Calculated properties

When ordered Sn0.25Si0.5Ge0.25 (Fmm2) is calculated with DFT (PBEsol), the shear modulus (Hill average) is 32.06 GPa, the Young's modulus (Hill average) is 82.45 GPa, the energy of mixing from SnSi3 and SnGe3 in the Fmm2 structure is 6.965 meV/atom, the Poisson's ratio (Hill average) is 0.286, the Vickers hardness (empirical estimate) is 4.841 GPa and the longitudinal speed of sound in a polycrystal is 5.130 km/s.
We ran DFT (PBE) on germanium at the antimony position (GeSb) in ordered In0.5Al0.5P0.5Sb0.5 (R3m) (14.3% Ge substitution) and found that its density of states within about 0.4 eV of the Fermi level is 0.138 states/eV per atom.
When the (100) ordered Sc0.8In0.2N surface (C2/m) (13.8 Å thin film) is calculated with DFT (PBEsol), the mean distance to the nearest neighbour is 2.123 Å, the distance between the film's outermost nuclei is 12.47 Å and the shortest distance between two atoms is 1.997 Å.
We ran BLYP on ordered In0.75Al0.25N (P3m1) and found that its volume is 15.2 Å³ per atom.
When Cd1 Ga1 Pt1 (F-43m) is calculated with DFT (PBE), the calculated band gap is 0.00 eV.
We ran PBE+U on Cu2SeSO8 (Amm2) (remark: doubtful: it includes the strain energy of another functional's geometry) and found that its energy of mixing from CuSeO4 and CuSO4 in the Cmcm structure is 4.832 meV/atom.
We ran DFT (PBEsol) on the (0001) Au3 Sc1 surface (P63/mmc) (12.0 Å thin film) (remark: doubtful: it includes the strain energy of another functional's geometry) and found that its surface energy is 1.31 J/m².
We ran LDA (VWN) on a sheet of Sn2GeSe6 (P-31m) (2 layers) and found that its calculated band gap is 0.29 eV.
We ran DFT (PBEsol) on gallium at the tin position (GaSn) (8-fold site) in Ba5 Sn3 (Fmmm) (1 out of 12) and found that its density of states within about 0.4 eV of the Fermi level is 0.727 states/eV per atom.
We ran PET-OMat-S (machine-learned potential) on the (11-20) Ni1 Se1 Te1 surface (P3m1) (7.4 Å thin film) and found that its surface energy is 0.59 J/m².
When the (10-10) w-BN surface (8.8 Å thin film) is calculated with HSE06@PBE, the ionization energy is 7.21 eV.
When Co1 Nb1 Pb1 (F-43m) is calculated with DFT (LDA), the electron effective mass is 1.28 electron masses.
We ran DFT (r2SCAN) on an isolated sheet of Nb3 S8 Sn1 and found that its calculated band gap is 0.00 eV.
When neutral aluminum on the gallium site (AlGa) in Al1 Ga1 O3 (R3c) (40-atom host supercell, chemical potentials taken from the elemental phases) is calculated with MACE-MPA-0 (machine-learned potential), the formation energy is -2.86 eV.
We ran DFT (r2SCAN) on TiVO3 (R3c) (remark: not the ground state) and found that its lattice constant a is 5.047 Å and its lattice constant c is 14.13 Å.
When the (110) Ni surface (Fm-3m) (7.3 Å thin film) is calculated with PET-OMat-S (machine-learned potential), the surface energy is 2.46 J/m². In the lab, Ni (Fm-3m) shows a mean surface energy of 2.385 J/m² (high temperature, printed temperature unit doubtful).